| Compound | System | Theory | Remark | Result |
|---|---|---|---|---|
| cubic BAs | nitrogen at the arsenic position, 1×10²⁰ defects per cm³ in the -1 charge state, 1 unpaired spin each, N displaced from the lattice site, without phonon-carrier scattering | r2SCAN + T-matrix and Boltzmann transport | this method missed its lab check on dopants that give free carriers; leaves out scattering by the defect's spin or reorientation | lattice thermal conductivity κ$_L$ at 200 K 193 W/(m·K); lattice thermal conductivity κ$_L$ at 400 K 119 W/(m·K); lattice thermal conductivity κ$_L$ at 600 K 95.4 W/(m·K) |
| Pt(111) with a terrace Cl density of 5.6 per nm² | etch step *PtCl + *Cl → PtCl2(g) (the Pt is an adatom, and takes Cl from the terrace), 1.07 nm² surface cell | transition-state theory on RPBE//r2SCAN+rVV10 | not checked against measurements; its electronic state is in doubt; the products lie above the transition state; the saddle may be that of another motion | log10[k(25 °C)/s⁻¹] for crossing the barrier 11.0; log10[k(250 °C)/s⁻¹] for crossing the barrier 11.7; log10[k(600 °C)/s⁻¹] for crossing the barrier 12.1 |
| H_i defect in amorphous In-Zn oxide, cation ratio In:Zn = 1:3 | N = 153 atoms, sample 6 | HSE06 (relaxed in HSE06) | a learned potential made the glass; not checked against measurements; the RPA puts such levels lower in energy | (+1/-1) transition level below the conduction band minimum (most stable site for each charge state, hydride only for charge -1) -1.23 eV; E$_{CBM}$ − ε(+1/-1), each charge state in its own ground-state site -1.09 eV |
| water-induced Si–C bond rupture in a low-κ organosilicate modeled as a Si(OSiH$_3$)$_3$-CH$_3$ cluster in aqueous solution | extra explicit H2O: 3, medium: pure water, path: associative, not the lowest found | DLPNO-CCSD(T)/CBS//B3LYP-D4 plus ωB97M-V/SMD solvation | this method missed its lab check | activation free energy at 25 °C (largest rise from the reactants or any earlier minimum) 226.5 kJ/mol |
| O_i defect in amorphous In-Zn oxide, cation ratio In:Zn = 5:1 | at a site where it rests at charge 0 as a peroxide ion, with O bonded to Zn at 1.98 Å, Zn at 2.05 Å, In at 2.22 Å, and O bonded to Zn at 2.01 Å, In at 2.42 Å, In at 2.44 Å | DD-PBE0 | a learned potential made the glass; not checked against measurements, and a related check on crystals missed; a single hole may be bound too weakly; one site in one model | (0/-) CTL below the CBM 0.15 eV; (0/-) CTL above the VBM 2.39 eV |
| F–Hg pair (neutral atoms, isolated) | lowest electronic state found, head-on collision, vs. center-of-mass energy | scalar-relativistic Hartree-Fock | not checked against measurements | minimum internuclear distance at a collision energy of 1000 eV 0.516 Å; minimum internuclear distance at a collision energy of 3000 eV 0.3503 Å |
| vacant Si site near the interface between a pseudomorphic Si$_{0.75}$Ge$_{0.25}$ layer and its Si(001) substrate | 4.8 Å inside the Si$_{0.75}$Ge$_{0.25}$ layer from interface no. 1, 4-fold Si coordination | HISS | one site in one model; a metastable level in HSE06; the defect moves or rebonds away from this site; includes a wider rearrangement of the stack; the same calculation in HSE06 missed its lab check | ε(+1/0) − E$_{VBM}$, Si$_{0.75}$Ge$_{0.25}$ 0.04 eV |
| the reaction H2O* → OH* + H* on W(110) | - | harmonic transition-state theory on r2SCAN+rVV10//rev-vdW-DF2 | the same calculation in rev-vdW-DF2 missed its lab check on barriers | decadic logarithm of the forward rate coefficient in s⁻¹ at 200 °C 9.3; decadic logarithm of the forward rate coefficient in s⁻¹ at 300 °C 9.8; decadic logarithm of the forward rate coefficient in s⁻¹ at 400 °C 10.2; log10 k$_b$ (s⁻¹ per site, unit coverages) at 300 °C -3.3; log10 γ at 300 °C, γ = reaction probability per gas-surface collision 0.0 |
| interstitial O in amorphous InGaZnO4 | at a site where it rests at charge 0 as a peroxide ion, with O bonded to Ga at 1.94 Å, Ga at 2.32 Å, and O bonded to Ga at 1.89 Å, Zn at 2.27 Å, Zn at 2.36 Å, Fermi level at the conduction band minimum, against ½O2 | r2SCAN meta-GGA | a learned potential made the glass; not checked against measurements, and a related check on crystals missed; one site in one model | energy required to form the defect in charge state 0 0.97 eV; energy required to form the defect in charge state -2 -0.91 eV |
| N$_2$ adsorption complex on clean Ti(0001) | coverage 0.84 × 10¹⁴ cm⁻², molecular state | vdW-DF2 | the same calculation in r2SCAN+rVV10 missed its lab check | energy of adsorption, negative when adsorption is favorable -3.08 eV |
| wurtzite GaN | complex formed by fluorine at the nitrogen position and a gallium vacancy, spin-1/2 center with charge 0 and roughly C1 symmetry | HSE06 hybrid DFT | - | spin population summed over all F atoms 0.00 electrons; spin population summed over all Ga atoms -0.01 electrons; spin population summed over all N atoms 1.01 electrons |
| Ru_5 cluster adsorbed on Ru(0001) | best structure from the search, no reaction with the substrate | RPBE | the same calculation in r2SCAN+rVV10 missed its lab check; a larger cell may hold a lower, longer shape | energy to remove one atom from the cluster as an isolated adatom 0.79 eV |
| gas-phase DEA reaction NiHI + e⁻ → NiI⁻ + H | - | B2GP-PLYP-D3(BJ)//ωB97X-D3(BJ) | not checked against measurements; a ground state's spin is unsure; an electronic state is unsure | E$_{th}$ (thermochemical, 0 K) 1.11 eV |
| gaseous MoCp(CO)3 | name: tricarbonyl(cyclopentadienyl)molybdenum | ωB97M-V//ωB97X-D3(BJ) | not checked against measurements; may be wrong, to judge by measurements | adiabatic electron affinity 2.32 eV |
| polar o-HfO$_2$ co-doped on the cation sublattice with La (3.12%) and Ta (3.12%) | cell relaxed to zero stress, single Hf$_{30}$LaTaO$_{64}$ SQS, all units switched together through Pbcm, oxygen penetrating the cation planes | r2SCAN+rVV10 | this method missed its lab check; real films switch at far lower fields | intrinsic switching field from the maximum slope of the energy path, forward 17.8 MV/cm; intrinsic coercive field from the maximum slope of the switching path, backward 18.5 MV/cm |
| product adduct in the gas-phase ligand-exchange reaction of RhCl(CO)$_2$ with SiH$_2$I$_2$ to give RhI(CO)$_2$ and SiH$_2$ClI | total electron spin 0 | ωB97M-V//ωB97X-D3(BJ) | not checked against measurements | enthalpy at 298 K with respect to the infinitely separated reactants -137.5 kJ/mol |
| amorphous oxide of In and Ga in the atomic ratio 1:1 | O atom (bonded to 2 In and 1 Ga; 3.19 Å from the defect) at an O vacancy (charge +2; the missing O was bonded to 2 In and 1 Ga; nearest metals In at 2.2 Å, In at 2.2 Å, Ga at 2.3 Å, Ga at 3.5 Å and Ga at 3.5 Å) | LAK on r2SCAN geometries | such values missed their lab check; a learned potential made the glass | ¹⁷O quadrupole coupling C_Q (eQV_zz/h) 5.21 MHz |
| 4H-SiC | interstitial iron diffusion, path: the lowest for long-range travel within one plane, charge 0 | HSE06 hybrid DFT | a rival form or path lies close; not checked against measurements | activation volume for migration (positive when the barrier increases with pressure) 5.2 Å3 |
| H–Te pair (neutral atoms, isolated) | hydrogen projectile, tellurium target at rest, energies in the laboratory system, classical scattering by the repulsive branch of the lowest state identified | scalar-relativistic r2SCAN | not checked against measurements | nuclear stopping cross section at 101 eV 1.89 eV Å²; nuclear stopping cross section at 302 eV 2.63 eV Å²; nuclear stopping cross section at 1008 eV 3.25 eV Å²; nuclear stopping cross section at 3024 eV 3.14 eV Å² |
| an isolated pair of neutral H and He atoms | lowest electronic state found, classical scattering by the repulsive part of the potential, by centre-of-mass energy | scalar-relativistic PBE0 | not checked against measurements | σ$_m$ at 100 eV 0.119 Å²; σ$_m$ at 300 eV 0.0329 Å² |
| vacancy-compensated B-doped Hf$_{0.5}$Zr$_{0.5}$O$_2$ in the antipolar Pbca structure, 12.5% B on cation sites, 3.12% V_O on O sites | zero external stress, random alloy modelled by one Hf$_{14}$Zr$_{14}$B$_4$O$_{62}$ SQS | GGA-PBEsol | not checked against measurements | minimum pseudocubic lattice parameter 5.018 Å; intermediate edge length of the pseudocubic cell 5.085 Å; maximum pseudocubic lattice parameter 5.199 Å |
| an isolated pair of neutral Cr and Ni atoms | lowest electronic state found | scalar-relativistic r2SCAN | - | excitation energy from the lowest to the next electron configuration found at 0.9 Å 0.03 eV; excitation energy from the lowest to the next electron configuration found at 1 Å 0.03 eV; excitation energy from the lowest to the next electron configuration found at 1.1 Å 0.01 eV; excitation energy from the lowest to the next electron configuration found at 1.2 Å 0.15 eV; excitation energy from the lowest to the next electron configuration found at 1.3 Å 0.23 eV; excitation energy from the lowest to the next electron configuration found at 1.4 Å 0.27 eV |
| O_i in an m-HfO$_2$(010) stack with Mo(110) electrodes on both sides | 1.4 Å from the outermost atomic plane of the electrode at interface 2, 9.4×10¹³ cm⁻² | r2SCAN meta-GGA | one site in one model | electron transfer to the electrode from the defect (QTAIM/Bader), number of electrons -0.86; nearest-neighbour distance of the O atom (O–Hf) 2.15 Å; QTAIM atomic charge of O -1.33 e |
| CH$_3$C(CH)(CH$_3$)NH$_2$(a) → CH$_3$C(C)(CH$_3$)NH$_2$(a) + H(a) on the Mo(110) facet | - | harmonic transition-state theory on RPBE//rev-vdW-DF2 | - | decadic logarithm of the forward rate coefficient in s⁻¹ at 200 °C 9.8; decadic logarithm of the forward rate coefficient in s⁻¹ at 300 °C 10.4; decadic logarithm of the forward rate coefficient in s⁻¹ at 400 °C 10.9; log10 k$_b$ (s⁻¹ per site, unit coverages) at 300 °C 5.0 |